DFT results

Formula & Space group & Case & Theory & Remark & Result \\
\hline
an extra Mo atom in amorphous TeO2 & - & charge 0, mean over cells & r²SCAN & a learned potential made the glass; a saddle is unconfirmed & Bader charge of Mo (at the transition state of migration) 2.70 e; net spin moment (at the transition state of migration) 0.0 μB; distance from Mo to its nearest atom (at the transition state of migration) 1.71 Å; strain energy of the glass (at the transition state of migration) 17.12 eV \\
non-crystalline In-Ga oxide of metal composition In:Ga = 1:5 & - & O atom (bonded to 2 Ga; 3.91 Å from the defect) at an O vacancy holding two H (charge +2; as one H on metal and a hydroxyl; the missing O was bonded to 3 Ga; nearest metals Ga at 1.8 Å, Ga at 2.1 Å, Ga at 2.1 Å, Ga at 3.1 Å and Ga at 3.6 Å) & LAK on r2SCAN geometries & such values missed their lab check; a learned potential made the glass & quadrupole coupling C_Q of ¹⁷O 5.15 MHz \\
non-crystalline Ga-Zn oxide of metal composition Ga:Zn = 5:1 & - & O atom (bonded to 2 Ga and 1 Zn; 3.57 Å from the defect) at interstitial H (charge -1; as a hydroxyl; nearest metals Ga at 2.3 Å, Ga at 2.6 Å, Ga at 2.7 Å, Zn at 3.0 Å and Ga at 3.2 Å) & LAK on r2SCAN geometries & such values missed their lab check; a learned potential made the glass; metals trap two of the electrons; includes a lasting rearrangement of the glass & quadrupole coupling C_Q of ¹⁷O 5.31 MHz \\
trigonal tellurium & - & interstitial platinum (Pt$_{i}$) & r2SCAN+rVV10 & this charge state isn't settled & Bader charge of the Pt atom (defect charge +2) -0.41 e \\
the reaction Co(iPr-dad)2(g) + Si2H6(g) → CoSi2(s) + 4 CH3CCH(g) + 4 HCN(g) + 9 H2(g) & - & iPr-dad: 1,4-diisopropyl-1,4-diazabutadiene & RPBE//rev-vdW-DF2 & this method missed its lab check, putting depositions too far uphill & electronic reaction energy 11.68 eV; reaction free energy with each gas at 1 bar (200 °C) -0.83 eV; reaction free energy with each gas at 1 bar (300 °C) -3.00 eV; reaction free energy with each gas at 1 bar (400 °C) -5.18 eV \\
amorphous In-Ga-Zn-O (In:Ga:Zn = 3:2:1) & - & O atom (neighbours Ga at 1.81 Å (which has 4 O), Zn at 2.06 Å (5 O), In at 2.23 Å (6 O), In at 2.31 Å (6 O); 2.72 Å from the defect) at an O vacancy (charge +2; the missing O was bonded to 1 In, 2 Ga and 1 Zn; nearest metals Zn at 2.4 Å, Ga at 2.5 Å, In at 2.8 Å, Ga at 2.9 Å and Ga at 3.5 Å) & HSE06 ΔSCF on r2SCAN geometries & not checked against measurements; a learned potential made the glass; without the cell's charged background, about 0.2 eV higher per unit of positive charge & core-level O 1s binding-energy shift (relative to its element's mean in the defect-free film) 0.68 eV \\
platinum dialuminide & Fm-3m & cubic fluorite, shear plane (110), shear direction [1-10], all other σ$_{ij}$ = 0 & r²SCAN & - & volume change (at 1.4% shear strain) 0.0 %; volume change (at 3.5% shear strain) 0.0 %; volume change (at 7% shear strain) 0.0 %; volume change (at 10.5% shear strain) 0.0 % \\
Al3Hf & I4/mmm & free-standing 0.62 nm diameter [100] nanowire, D022 structure, 7 atoms per repeat, as Al5Hf2 & r²SCAN & magnetic here, unlike the bulk, perhaps spuriously & mean change in bond length on relaxing from the ideal cut -4.6 %; largest distance between nuclei across the wire 4.3 Å \\
rock-salt magnesium oxide & - & platinum substituting for magnesium (Pt$_{Mg}$), charge -1, spin 1/2, about D4h symmetry, nucleus: Mg with 6 O at 1.99 to 2.12 Å, 4.23 Å from the atom with the most spin, mean of 4 alike & DD-PBE0 on HSE06 geometries & the isotropic part lacks core polarization & isotropic ²⁵Mg hyperfine coupling a -3.99 MHz; axial ²⁵Mg hyperfine coupling b (A∥ = a + 2b) -0.35 MHz \\
amorphous In-Ga-Zn-O (In:Ga:Zn = 2:1:3) & - & O atom (bonded to 1 In and 3 Zn at 1.95 to 2.20 Å), sample 4, generated by quenching, no defect introduced & LAK on r2SCAN geometries & such values missed their lab check; a learned potential made the glass & quadrupole coupling C_Q of ¹⁷O -3.25 MHz \\
Y-doped antipolar orthorhombic Pbca ZrO$_{2}$ with 12.5% Y on the cation sites and 3.12% charge-compensating O vacancies on the O sites & - & +2% biaxial strain relative to the polar phase's (111) plane, lowest-energy orientation for this phase, one Zr$_{28}$Y$_{4}$O$_{62}$ SQS cell & r2SCAN+rVV10 & - & mean Bader charge of Y 2.25 e; mean Bader charge of Zr 2.68 e; mean Bader charge of O -1.36 e \\
amorphous InGaZnO4 with 6.9 OH per nm² & - & reaction OH* + H2S → SH* + H2O (surface group's replacement), 1.16 nm² cell & r2SCAN+rVV10 & one patch of a glass that a learned potential made; other bonds change too; the saddle covers only a later part of the step & zero-point correction to the activation barrier (from an intermediate) -0.03 eV; zero-point correction to the transition-state energy (relative to the separated reactants) 0.17 eV \\
diffusion of the pair of substitutional S and a vacancy on Si sites along the coincidence interface of tetragonal MoSi2(110) with β-Si3N4(0001) & - & matched at 3:1 surface cells, rotated by 29.9°, Si3N4 strained by 3.1% and 2.8% & RPBE & the same calculation in r2SCAN missed its lab check; an idealized interface & segregation energy from the same defect in bulk MoSi2 (negative if bound) -1.52 eV \\
SiO$_{2}$ on strain-relaxed Si$_{0.75}$Ge$_{0.25}$(001) & - & Ge dangling bond (backed by two Si and one Ge) (charge +1; 1.8 Å into the Si0.75Ge0.25 from the interface; nearest its centre are Ge at 0.0 Å, Si at 2.3 Å and Ge at 2.4 Å) in a stack & PBEsol on HSE06 geometries & atoms' shifts narrowly missed their lab check; one small model of the interface; the alloy is an ordered stand-in & initial-state Ge 2p binding-energy shift caused by the defect (one atom 0.0 Å from the defect's centre) 1.29 eV; initial-state Si 2p binding-energy shift caused by the defect (one atom 2.3 Å from the defect's centre) 0.64 eV; initial-state Ge 2p binding-energy shift caused by the defect (one atom 2.4 Å from the defect's centre) 0.56 eV; initial-state Si 2p binding-energy shift caused by the defect (one atom 2.4 Å from the defect's centre) 0.51 eV; initial-state O 1s binding-energy shift caused by the defect (one atom 3.1 Å from the defect's centre) 0.51 eV; initial-state Si 2p binding-energy shift caused by the defect (one atom 3.1 Å from the defect's centre) 0.48 eV \\
amorphous TiSi$_{2}$O$_{6}$ with one added Ru atom & - & charge state +3, averaged over the lowest-energy site in each cell & r²SCAN & a learned potential made the glass & Bader charge of Ru 1.58 e; net spin moment 1 μB \\
hydrogen transfer from adsorbed hfac to the Ir(100) surface to form CF$_{3}$C(O)CC(CF$_{3}$)O* + H* & - & hfac: hexafluoroacetylacetonate & harmonic transition-state theory on r2SCAN+rVV10//rev-vdW-DF2 & the same calculation in rev-vdW-DF2 missed its lab check on barriers & log10 of the forward rate constant in s⁻¹ (200 °C) 6.7; log10 of the forward rate constant in s⁻¹ (300 °C) 7.9; log10 of the forward rate constant in s⁻¹ (400 °C) 8.7; log10 of the backward rate constant in s⁻¹ (300 °C, per site at unit coverages) 3.1 \\
reaction Ni(dmap)* → Ni* + dmap* on Ni/Si-terminated NiSi(010) (axes b < a < c) & - & dmap: 1-dimethylamino-2-propoxide & rev-vdW-DF2 & this method puts whole depositions too far uphill & reaction energy (each species adsorbed separately) 0.24 eV \\
cation-codoped polar orthorhombic ZrO$_{2}$ containing Y (6.25% of cation sites) and V (6.25% of cation sites) & - & zero pressure, one Zr$_{28}$Y$_{2}$V$_{2}$O$_{64}$ SQS & r²SCAN & not checked against measurements & lattice constant a 5.334 Å; lattice constant b 5.079 Å; lattice constant c 5.108 Å \\
4H-silicon carbide & - & vanadium substituting for silicon complexed with sulfur substituting for carbon, 4H polytype, charge 0, spin 3/2, on the quasi-cubic site of C and the quasi-cubic site of Si, about Cs symmetry, nucleus: V with 4 C at 2.02 to 2.49 Å and 1 S at 2.30 Å, part of the defect and with the most spin & DD-PBE0 on HSE06 geometries & - & net spin on the atom (in its Voronoi cell) 2.151 electrons \\
Si dangling bond bonded to two O atoms and one Si atom near the interface between SiO$_{2}$ and Si(110) & - & 1.4 Å into the amorphous SiO2 from interface 1, total charge 0, reaction: Si-F + H2O → Si-OH + HF & r²SCAN & one path at one site in one model; a route with other bond changes is lower; not checked against measurements & energy of the transition state relative to the neutral passivated site alone and H2O in the gas 1.39 eV \\
wurtzite GaN & P63mc & Hg on Ga's site, charge +1, spin 1, about Cs symmetry, nucleus: Ga with 4 N at 1.93 to 1.97 Å, 1.97 Å from the atom with the most spin & PBEsol on HSE06 geometries & - & quadrupole coupling eQVzz/h of ⁶⁹Ga 10.3 MHz; net spin on the atom (in its Voronoi cell) 0.002 electrons \\
an O vacancy near the interface of nitrided SiO2 on the polar faces of 4H-SiC & - & 0.6 Å into the amorphous SiO2 from interface 2, the C face, (000-1), of 4H-SiC against nitrided SiO2, total charge 0, reaction: Si-C + H2 → Si-H + H-C & r²SCAN & one path at one site in one model; may include a change elsewhere in the stack; the reactants have a lower arrangement; not checked against measurements & forward barrier 1.94 eV; reaction energy (final less initial state) -0.44 eV \\
clean Cu(111) surface & - & C atom (bonded to N and 3 C; one of 2 alike) of intact adsorbed W(NtBu)2(NMe2)2, surface coverage 0.67 nm⁻² & RPBE ΔSCF on r2SCAN+rVV10 geometries & its lab check passed, but had no case like this & core-level C 1s binding energy (from the Fermi level, calibrated to one measured line) 286.25 eV \\
a 4-atom Bi cluster on monolayer 1T-SnS2 & - & lowest form found, unreacted with the surface & PBEsol & the same calculation in r2SCAN+rVV10 missed its lab check & binding energy per atom against free atoms (positive if bound) 2.49 eV; energy to split into adsorbed clusters of 2 and 2 atoms 2.40 eV \\
HZO & Pc & hydrogen-tungsten pair (H$_{i}$–W$_{Hf}$), polar orthorhombic phase, Hf and Zr in alternate (001) planes, charge +1, spin 1, about C1 symmetry, nucleus: Zr with 7 O at 2.03 to 2.27 Å, 3.37 Å from the atom with the most spin & PBEsol on HSE06 geometries & hardly checked against measurements for such a metal; the isotropic part lacks core polarization & axial ⁹¹Zr hyperfine coupling b (A∥ = a + 2b) -0.29 MHz \\
non-crystalline In-Zn oxide of metal composition In:Zn = 5:1 & - & O atom (bonded to 3 In and 1 Zn; 2.65 Å from the defect) at an O vacancy with one H 4.1 Å away (charge +1; as H on metal; the missing O was bonded to 4 In; the metals nearest to the vacant site are In at 2.2 Å, In at 2.3 Å, In at 2.5 Å, In at 2.7 Å and Zn at 2.9 Å) & r²SCAN & not checked against measurements; a learned potential made the glass; without the cell's charged background, about 0.2 eV higher per unit of positive charge; with the core hole its sign may differ & initial-state O 1s binding-energy shift (relative to its element's mean in the defect-free film) 0.11 eV; initial-state O 1s binding-energy shift (relative to the same atom without the defect) -0.08 eV \\
AlGaSb$_{2}$ & P-4m2 & zirconium substituting for aluminum (Zr$_{Al}$), ordered alloy, chemical potentials referenced to the elemental phases & r2SCAN+rVV10 with HSE06 band edges & not checked against measurements & formation energy with Fermi level in mid gap 1.13 eV; most stable charge with Fermi level in mid gap 1 e \\
rhodium silicide & Pnma & potassium substituting for silicon (K$_{Si}$) & r²SCAN & not checked against measurements & solution energy (against bulk K and bulk Si) 5.56 eV \\
OH-terminated amorphous SiO$_{2}$ (4.1 OH nm⁻²) & - & band of the Hf-O stretch of OH bonded to Hf (one mode per cell) at the reacting site after the step (O)2HfCl2* + H2O → (O)2HfCl(OH)* + HCl (earlier: HfCl4 binds at O-H and loses Cl as HCl, then the grafted group loses Cl as HCl to another O-H), supercell cross-section 1.5 nm² & PBEsol & such values missed their lab check in r2SCAN+rVV10; one small patch, and a learned potential made the glass; the product may have lower forms; less sure, as it couples to atoms that were held & harmonic wavenumber 717 cm-1 \\
reaction of H$_{3}$O⁺(aq) with the Sc$_{2}$O$_{3}$ model cluster ScF$_{2}$(H$_{2}$O)-OSc(OH)$_{2}$(H$_{2}$O) that hydrolyzes the Sc–O bond & - & 3 more waters included explicitly, 1 mol dm⁻³ etchant, proceeds by hydrolysis & ωB97M-V/SMD//B3LYP-D4 & this method missed its lab check; the metal has fewer neighbors than in many solids, so may react far more easily than its film; the metal may hold too few waters; ωB97M-V's barriers on metals are below measured ones; forms with a further bridge, which can be much lower, were left out & gas-phase electronic part of the Gibbs energy barrier at 25 °C 29.4 kJ/mol; continuum solvation part of the Gibbs energy barrier at 25 °C 22.9 kJ/mol; zero-point part of the Gibbs energy barrier at 25 °C -2.7 kJ/mol; thermal enthalpy part of the Gibbs energy barrier at 25 °C -2.0 kJ/mol; entropic (-TΔS) part of the Gibbs energy barrier at 25 °C 2.9 kJ/mol \\
an As vacancy near the interface of Al2O3 on As-terminated In0.5Ga0.5As(001) & - & 6.8 Å into the In0.5Ga0.5As from interface 1, the upper As-terminated (001) face of In0.5Ga0.5As against Al2O3, at a site bonded to 2 Ga + 2 In & HSE06 & one site in one model; a metastable level; this method missed its lab check & vertical level above valence band of In0.5Ga0.5As (charge +3 to +2) 0.57 eV; relaxation energy after the vertical transition (charge +3 to +2) 0.51 eV; mass-weighted displacement ΔQ between the charge states (+3/+2) 10.0 amu^½ Å \\
cobalt & Fm-3m & free-standing (111) slab, 4 nm thick,, number of atomic layers N = 20 & r2SCAN on rescaled PBEsol geometries & not checked against measurements & excess energy over the bulk crystal (0 K) 0.080 eV/atom; excess energy per nominal surface area (0 K) 2.39 J/m² \\